Computed values

MACE-MPA-0 (machine-learned potential) gives SrCu4P2 in R-3m a ΔEf of -0.40 eV/atom.
HSE06 predicts that RuRhAl2 in Fm-3m has a DOS within ~0.2 eV of EF of 0.200 states/eV per atom and an avg. Fermi velocity vF of 11.33 10⁵ m/s.